At the HSE06 hybrid DFT level, the (0 1 0) surface of K3F2Br [Immm] (d_slab = 13.1 Å) shows an EA of 0.9 eV.
At the DFT (PBEsol) level, Cd5HgS2Se4 [P1] shows an electron band mass of 0.04 m₀.